Q: What does DFT-r2SCAN give for Eu$_3$Si$_4$P$_6$ (#11)?
A: The average volume per atom is 22 Å³/atom.

Q: What does DFT-r2SCAN give for CoNi (#166)?
A: The enthalpy of formation is 0.0 eV atom⁻¹.

Q: What does RPA, on the try's structure give for KO2 (C2/c) (remark: too small to rank the orders)?
A: The E$_{AFM}$ − E$_{FM}$ (RPA) is -1 meV per magnetic atom.

Q: What does DFT-r2SCAN give for Sr$_3$Ni$_7$N$_4$ (#71)?
A: The largest site-resolved magnetic moment is 0.53 μB, the μ$_{0M}$ is 0.00 T, the magnitude of the spin polarization at the Fermi level is 0.00 % and the lowest energy among non-FM spin configurations, referenced to FM is -9 meV per magnetic atom.

Task: estimate the the RPA on formation and cohesion (on r2SCAN's orbitals) result for lead disulfide (#164).
Answer: formation energy from exact exchange plus RPA correlation (EXX+RPA) -0.04 eV atom⁻¹ and atomisation energy per atom within the random phase approximation (RPA) 2.87 eV atom⁻¹

Q: What does DFT-r2SCAN give for a (331)-oriented Fe$_2$MoAl surface (#225)?
A: The E$_{surf}$ is 2.5 J/m^2.

Task: estimate the DFT-r2SCAN result for the (150) surface of PmCu (Cmcm).
Answer: E$_{vac}$ − E$_F$ 2.9 eV

Q: What does derived from r2SCAN and from AFQMC on cohesion (with the RPA's size correction) give for Al$_3$BN$_4$ (#8)?
A: The E$_{coh}$/V (AFQMC) is 0.6283 eV/Å³.

Q: What does r2SCAN+rVV10 give for MgCr$_2$Se$_4$ (#227)?
A: The average volume per atom is 22 Å³/atom.

Q: What does DD-RSH-CAM give for TlSmS$_2$ (#166) (remark: 4f levels left out)?
A: The calculated difference between the lowest direct and fundamental band gaps (E$_{dir}$ − E$_g$) in DD-RSH-CAM is 0.89 eV.

Q: What does DFT-r2SCAN give for LaThN$_2$ (#166)?
A: The average volume per atom is 18 Å³/atom.

Task: estimate the r2SCAN+rVV10 result for CaLu$_2$Te$_4$ (#10).
Answer: crystallographic density D$_x$ 6.49 g/cm^3, E$_{compound}$ − E$_{competing}$ phases 12 meV/atom and atomisation energy per atom 4.70 eV atom⁻¹
Experimentally, CaLu2Te4 (rhombohedral) has a density of 6.42 g/cm³.